Simulation summary

* Zn$_{2}$NaCl$_{5}$ (#4): r2SCAN+rVV10 heat of formation -1.56 eV per atom
* LuLa$_{7}$ (#225): r2SCAN+rVV10 heat of formation 0.02 eV per atom
* TlSe-type GaInSe$_{2}$ (#140): r2SCAN+rVV10 heat of formation -0.44 eV per atom
* Li3CuCl4 (Pm-3m): r2SCAN+rVV10 heat of formation -1.71 eV per atom
* Hg2MoO4·H2O (P1): r2SCAN meta-GGA heat of formation -1.24 eV per atom
* InNbRu$_{2}$ (#225): r2SCAN meta-GGA heat of formation -0.37 eV per atom
* rock-salt ThC (#225): vdW-DF3-opt2 heat of formation -0.36 eV per atom [expt.: formation enthalpy -29.6 kcal/mol (298.15 K, combustion calorimetry)]
* PaBiO$_{4}$ (#129): r2SCAN meta-GGA heat of formation -2.81 eV per atom
* IrPtBa$_{2}$N$_{2}$ (#123): DFT (PBEsol) heat of formation -0.66 eV per atom
* IrSbS (#29), NSP calculation: r2SCAN meta-GGA heat of formation -0.58 eV per atom
* Ba$_{3}$H$_{2}$S$_{2}$Br$_{4}$ (#160): r2SCAN+rVV10 heat of formation -1.86 eV per atom
* BiHgLi (#216): r2SCAN meta-GGA heat of formation -0.22 eV per atom